Simulation summary

Crystal	Symmetry	Functional	Result
sillimanite (Al2SiO5)	Pnma	r²SCAN	Al 3p orbital occupancy per atom 0.7; centroid of the occupied Al 3p PDOS (E_VBM = 0) -3.92 eV; Si 3p orbital occupancy per atom 0.9; centroid of the occupied Si 3p PDOS (E_VBM = 0) -4.60 eV; O 2p orbital occupancy per atom 5.2; centroid of the occupied O 2p PDOS (E_VBM = 0) -2.86 eV
Sr2LaMn3O9	No. 15	r2SCAN+U	O 2p orbital occupancy per atom 5.0; centroid of the occupied O 2p PDOS (E_F = 0) -3.37 eV
Na2Ni2TiS4	No. 12	r²SCAN	Ni 3d orbital occupancy per atom 8.7; centroid of the occupied Ni 3d PDOS (E_F = 0) -2.11 eV; Ti 3d orbital occupancy per atom 2.7; centroid of the occupied Ti 3d PDOS (E_F = 0) -3.14 eV; S 3p orbital occupancy per atom 4.9; centroid of the occupied S 3p PDOS (E_F = 0) -4.16 eV
ScHf2InN	No. 123	r²SCAN	Sc 3d orbital occupancy per atom 1.8; centroid of the occupied Sc 3d PDOS (E_F = 0) -2.36 eV; Hf 5d orbital occupancy per atom 2.9; centroid of the occupied Hf 5d PDOS (E_F = 0) -2.69 eV; In 5s orbital occupancy per atom 1.1; centroid of the occupied In 5s PDOS (E_F = 0) -6.97 eV
La2SiO4Te	No. 57	r²SCAN	La 5d orbital occupancy per atom 1.3; centroid of the occupied La 5d PDOS (E_VBM = 0) -4.19 eV; La 4f orbital occupancy per atom 0.2; centroid of the occupied La 4f PDOS (E_VBM = 0) -3.28 eV; Si 3p orbital occupancy per atom 0.9; centroid of the occupied Si 3p PDOS (E_VBM = 0) -6.30 eV
CaPt2Al5	No. 71	r²SCAN	Pt 5d orbital occupancy per atom 9.1; centroid of the occupied Pt 5d PDOS (E_F = 0) -4.40 eV; Al 3p orbital occupancy per atom 2.3; centroid of the occupied Al 3p PDOS (E_F = 0) -3.66 eV
Cs2SbBr6Cl	No. 225	r2SCAN+rVV10	Cs 5p orbital occupancy per atom 6.0; centroid of the occupied Cs 5p PDOS (E_VBM = 0) -7.67 eV; Sb 5s orbital occupancy per atom 1.5; centroid of the occupied Sb 5s PDOS (E_VBM = 0) -9.88 eV; Sb 5p orbital occupancy per atom 2.4; Br 4p orbital occupancy per atom 5.4
Hf5P6	No. 12	r²SCAN	Hf 5d orbital occupancy per atom 3.0; P 3p orbital occupancy per atom 3.8; centroid of the occupied P 3p PDOS (E_F = 0) -3.56 eV
Hf2Ta2Rh	No. 139	r²SCAN	Hf 5d orbital occupancy per atom 3.0; centroid of the occupied Hf 5d PDOS (E_F = 0) -2.14 eV; Ta 5d orbital occupancy per atom 4.1; centroid of the occupied Ta 5d PDOS (E_F = 0) -1.64 eV; Rh 4d orbital occupancy per atom 8.3; centroid of the occupied Rh 4d PDOS (E_F = 0) -3.01 eV
Ca2AgAu4Sn3	No. 115	r²SCAN	Ag 4d orbital occupancy per atom 9.9; centroid of the occupied Ag 4d PDOS (E_F = 0) -4.67 eV; Au 5d orbital occupancy per atom 9.7; centroid of the occupied Au 5d PDOS (E_F = 0) -4.99 eV; Sn 5s orbital occupancy per atom 1.6; centroid of the occupied Sn 5s PDOS (E_F = 0) -7.63 eV
Pd3Pt2In4	No. 12	r²SCAN	Pd 4d orbital occupancy per atom 9.4; centroid of the occupied Pd 4d PDOS (E_F = 0) -3.07 eV; Pt 5d orbital occupancy per atom 9.1; centroid of the occupied Pt 5d PDOS (E_F = 0) -3.42 eV; In 5s orbital occupancy per atom 1.0; centroid of the occupied In 5s PDOS (E_F = 0) -6.83 eV
Ba3ZnGe2O8	No. 164	r²SCAN	Ge 4p orbital occupancy per atom 1.0; centroid of the occupied Ge 4p PDOS (E_VBM = 0) -3.18 eV; O 2p orbital occupancy per atom 5.2; centroid of the occupied O 2p PDOS (E_VBM = 0) -1.52 eV
YPt4In	No. 216	r²SCAN	Y 4d orbital occupancy per atom 2.1; centroid of the occupied Y 4d PDOS (E_F = 0) -3.47 eV; Pt 5d orbital occupancy per atom 9.0; centroid of the occupied Pt 5d PDOS (E_F = 0) -3.54 eV; In 5s orbital occupancy per atom 1.3; centroid of the occupied In 5s PDOS (E_F = 0) -5.64 eV
BaPt2In2	No. 129	r²SCAN	In 5p orbital occupancy per atom 2.1; centroid of the occupied In 5p PDOS (E_F = 0) -3.00 eV
Hf2Ni4ZnIn	P-3m1	r²SCAN	In 5s orbital occupancy per atom 1.2; centroid of the occupied In 5s PDOS (E_F = 0) -6.69 eV; In 5p orbital occupancy per atom 2.6; centroid of the occupied In 5p PDOS (E_F = 0) -3.24 eV
Al5P3Se3	No. 25	r²SCAN	Al 3p orbital occupancy per atom 1.7; P 3p orbital occupancy per atom 4.0; centroid of the occupied P 3p PDOS (E_VBM = 0) -3.43 eV; Se 4p orbital occupancy per atom 4.6; centroid of the occupied Se 4p PDOS (E_VBM = 0) -3.04 eV
Ba2Yb(BO3)2Cl	No. 11	r²SCAN	B 2p orbital occupancy per atom 1.1; centroid of the occupied B 2p PDOS (E_VBM = 0) -4.30 eV; O 2p orbital occupancy per atom 5.0; centroid of the occupied O 2p PDOS (E_VBM = 0) -2.65 eV; Cl 3p orbital occupancy per atom 5.8; centroid of the occupied Cl 3p PDOS (E_VBM = 0) -2.36 eV
Ba3RhCu	No. 11	r²SCAN	Ba 5p orbital occupancy per atom 6.0; centroid of the occupied Ba 5p PDOS (E_F = 0) -14.07 eV; Rh 4d orbital occupancy per atom 9.0; centroid of the occupied Rh 4d PDOS (E_F = 0) -1.57 eV; Cu 3d orbital occupancy per atom 9.9; centroid of the occupied Cu 3d PDOS (E_F = 0) -2.69 eV
Y3BiRu4O14	No. 166	r²SCAN	Ru 4d orbital occupancy per atom 5.9; centroid of the occupied Ru 4d PDOS (E_VBM = 0) -3.58 eV; O 2p orbital occupancy per atom 4.9; centroid of the occupied O 2p PDOS (E_VBM = 0) -4.39 eV
Nb3SeBr4Cl3	No. 156	r2SCAN+rVV10	Cl 3p orbital occupancy per atom 5.2; centroid of the occupied Cl 3p PDOS (E_VBM = 0) -4.68 eV
Ca2Pd4GaSi3	No. 115	r²SCAN	Pd 4d orbital occupancy per atom 9.3; centroid of the occupied Pd 4d PDOS (E_F = 0) -3.97 eV; Ga 4s orbital occupancy per atom 1.3; centroid of the occupied Ga 4s PDOS (E_F = 0) -6.66 eV; Ga 4p orbital occupancy per atom 2.3; centroid of the occupied Ga 4p PDOS (E_F = 0) -3.28 eV
Gd2AlGe2	C2/c	r²SCAN	Gd 5d orbital occupancy per atom 2.2; centroid of the occupied Gd 5d PDOS (E_F = 0) -2.32 eV; Gd 4f orbital occupancy per atom 7.0; centroid of the occupied Gd 4f PDOS (E_F = 0) -5.39 eV; Al 3p orbital occupancy per atom 2.0; centroid of the occupied Al 3p PDOS (E_F = 0) -3.72 eV
Cs2MnSnTe4	Fddd	r2SCAN+rVV10	Cs 5p orbital occupancy per atom 6.0; centroid of the occupied Cs 5p PDOS (E_VBM = 0) -8.48 eV; Mn 3d orbital occupancy per atom 5.4; centroid of the occupied Mn 3d PDOS (E_VBM = 0) -2.83 eV; Sn 5s orbital occupancy per atom 1.4; centroid of the occupied Sn 5s PDOS (E_VBM = 0) -7.81 eV
AlB2-type zirconium diboride	No. 191	r²SCAN	Zr 4d orbital occupancy per atom 2.9; centroid of the occupied Zr 4d PDOS (E_F = 0) -3.74 eV; B 2p orbital occupancy per atom 2.5; centroid of the occupied B 2p PDOS (E_F = 0) -4.84 eV